Calculated properties

* N₂H₄* dissociation to 2 NH₂* on Ru(0001) pre-covered with 11.8 O atoms/nm², slab area 1.02 × 10⁻¹⁴ cm² per cell: optB88-vdW//rev-vdW-DF2 (remark: the same calculation in rev-vdW-DF2 missed its lab check on clean surfaces' barriers; the layer rearranges into a higher form than its reference, and a lower one may exist; any barrier to entering the layer is left out) transition-state energy relative to the gas-phase reactant -0.52 eV